DFT results

formula & space group & system & method & result \\
\hline
4H-SiC & P63mc & Ga on Si's site, 4H polytype, charge 0, spin 1/2, on the hexagonal site of Si, about C1 symmetry, nucleus: C with 3 Si at 1.85 to 1.87 Å and 1 Ga at 2.06 Å, with the most spin & HSE06 hybrid DFT & ¹³C isotropic hyperfine parameter a$_{iso}$ 18.0 MHz; dipolar part of the ¹³C hyperfine interaction, (A∥ − A$_{iso}$)/2 21.5 MHz; site spin magnetisation (Voronoi-cell integration) 0.214 electrons; integrated s spin density inside the atomic PAW sphere 0.006 electrons; p-orbital spin population in the atom's PAW sphere 0.121 electrons \\
diamond (carbon) & - & Al on a lattice site, charge 0, spin 1/2, about C3v symmetry, nucleus: C with 4 C at 1.50 to 1.56 Å, 1.5 Å from the atom with the most spin, mean of 3 alike & DD-PBE0 on HSE06 geometries & ¹³C isotropic hyperfine parameter a$_{iso}$ -9.86 MHz; dipolar part of the ¹³C hyperfine interaction, (A∥ − A$_{iso}$)/2 3.25 MHz; site spin magnetisation (Voronoi-cell integration) 0.015 electrons \\